When a Zn atom (bonded to 4 O; 3.30 Å from the defect) at an O vacancy holding one H (charge +1; as H on metal; the missing O was bonded to 2 Ga and 1 Zn; nearest metals Ga at 1.7 Å, Zn at 2.9 Å, Ga at 3.0 Å, Zn at 3.4 Å and Zn at 3.4 Å) in a-GaZnO (Ga:Zn = 1:2) is calculated with LAK on r2SCAN geometries (remark: such values missed their lab check; a learned potential made the glass), the zinc-67 quadrupolar coupling C_Q is 37.5 MHz.
When the gas-phase reaction V(O)H3 → V(O)H2 + H is calculated with CCSD(T)//PBE0-D3(BJ) (remark: not checked against measurements; a large T1 diagnostic), the DH_298 (bond dissociation enthalpy) is 220.3 kJ/mol.
We ran transition-state theory on r2SCAN+rVV10 on one H2O molecule in low-density amorphous form of SiO2 (remark: not checked against measurements; the glass is a bond-switching model; uncertain by an order of magnitude or more; a real film may be far more permeable; in some cells what the saddle joins is unconfirmed, or a lower path may be missing, or the top is approximate, as no saddle converged, or one of the path's saddles is unconfirmed, so the barrier may be too low) and found that its lg P at 200 °C (permeability P in mol/(m·s·Pa), dilute permeant, median over 5 cells) is -12.0, its lg P at 400 °C (permeability P in mol/(m·s·Pa), dilute permeant, median over 5 cells) is -12.5 and its lg P at 900 °C (permeability P in mol/(m·s·Pa), dilute permeant, median over 5 cells) is -12.9.
We ran transition-state theory on optB88-vdW//r2SCAN+rVV10 on the reaction FC6H4NH2 → C6H5FN* + H* (by N-H scission) on amorphous Al2O3 surface bearing 7.2 OH groups per nm² (at a gas pressure of 10 Pa, in a 1.11 nm² simulation cell) (remark: r2SCAN+rVV10 missed its lab check on sticking probabilities; one patch of a glass that a learned potential made; the product can fall back, so it assumes a further step that takes 1 s; the slab has a lower form; with estimated vibrations) and found that its base-10 logarithm of the per-site net rate in s⁻¹ at 150 °C, assuming no competing reactions is -9.6, its base-10 logarithm of the per-site net rate in s⁻¹ at 250 °C, assuming no competing reactions is -8.7, its base-10 logarithm of the per-site net rate in s⁻¹ at 350 °C, assuming no competing reactions is -9.7 and its base-10 logarithm of the per-site net rate in s⁻¹ at 450 °C, assuming no competing reactions is -10.4.
We ran r2SCAN+rVV10 on the etch step *Mo + *I → MoI(g) (the Mo is an adatom, and takes I from the terrace) on Mo(110) with 0.9 I per nm² on its terrace (1.12 nm² cell) and found that its r(Mo-I) at the TS, bond formed is 3.19 Å, its length of the shortest of 3 scissile Mo-I bonds in the transition-state geometry is 2.93 Å, its length of the longest of 3 scissile Mo-I bonds in the transition-state geometry is 4.35 Å and its ν_imag of the transition state (lower bound) is 28 cm^-1.
We ran rev-vdW-DF2 on the H-transfer step from adsorbed CH3CHCH2 to the Co(0001) surface, CH3CHCH2* → CH2CHCH2* + H* (remark: not checked against measurements) and found that its ΔE_r (each adsorbed species calculated separately) is -0.35 eV.
When the C54 TiSi2(001) / 4 atomic planes of bcc Mo(110) / C54 TiSi2(001) junction (listed from the bottom up, matched at 4:11:4 surface cells, strained by up to 2.6%, each crystal's close-packed rows turned from the last one's by 13° then 13°, with a the shortest axis and c the longest) is calculated with r2SCAN (remark: an idealized interface), the interlayer spacing (between the Mo and the upper TiSi2) is 2.23 Å, the closest Mo–Si contact between the molybdenum layer and the TiSi2 above it is 2.44 Å and the closest Mo–Ti contact between the molybdenum layer and the TiSi2 above it is 2.54 Å.
We ran PBEsol + Boltzmann transport on CsCl-type IrAl(110) + 1 adsorbed F atom per cell (surface area per cell: 101 Å²) (remark: the same calculation in r2SCAN missed its lab check on pure metals; a wider cell would probably scatter more) and found that its diffuse scattering fraction 1 - p (0 for specular scattering) is 0.247, its one surface's contribution to (ρ − ρ_0)d in a thick film, averaged over all current directions is 10.08 μΩ cm nm, its surface-scattering contribution to the resistivity–thickness product per surface, thick-film limit, current along [001] is 1.87 μΩ cm nm, its surface-scattering contribution to the resistivity–thickness product per surface, thick-film limit, current along [1-10] is 18.04 μΩ cm nm, its diffuse electron scattering cross section per defect is 1.5 Å² and its Δ(ρt) relative to the clean surface, per defect per nm² is 0.59 μΩ cm nm.